Calculated properties

formula	space group	system	theory	workfunction [eV]
Mn2Co2SiGe	P-6m2	(11-20) surface, 4.0 Å film	vdW-DF2	4.87
tetragonal Hf₂Ir intermetallic	I4/mmm, tetragonal	(001) face, 15.6 Å film	r²SCAN	4.37
monoclinic GaSr₂SbP(100) surface	P2₁/m, monoclinic	7.0 Å film	mBEEF	2.97
trigonal La₂Pd₄InAl intermetallic	P-3m1, trigonal	(10-10) face, 7.8 Å film	MS1	3.28